Simulation summary

[PW6B95-D3(BJ)//ωB97X-D3(BJ)] the reactant complex of the gas-phase abstraction Ir(MeCp)(cod) + CH3 → Ir(cyclo[CH2CH2CHCHCH2CHCHCH])(MeCp) + CH4, doublet; cod: 1,5-cyclooctadiene (remark: not checked against measurements): 298 K enthalpy referenced to the isolated reactants = -7.7 kJ mol⁻¹
[ωB97M-V//ωB97X-D3(BJ)] reactant complex of the gas-phase reaction Hf(MeCp)2(CH3)2 + HOSiH2OSiH2OH → Hf(OSiH2OSiH2OH)(MeCp)(CH3)2 + MeCpH, singlet; second reactant: a molecular model of a pair of neighbouring silanols; surface modeled: silica; MeCpH: 1-methylcyclopentadiene (remark: not checked against measurements): 298 K enthalpy referenced to the isolated reactants = -33.9 kJ mol⁻¹
[ωB97M-V//ωB97X-D3(BJ)] the product complex of the gas-phase ligand exchange Al(CH3CH(CH3)O)(CH3)2 + AlH3 → AlH(CH3CH(CH3)O)(CH3) + AlH2(CH3), singlet (remark: not checked against measurements): 298 K enthalpy referenced to the isolated reactants = -188.9 kJ mol⁻¹
[r2SCAN-D4//ωB97X-D3(BJ)] product complex for the gas-phase ligand-exchange reaction VOCl3 + BH3 → VH(O)Cl2 + BH2Cl, spin singlet (remark: not checked against measurements): 298 K enthalpy referenced to the isolated reactants = -66.1 kJ mol⁻¹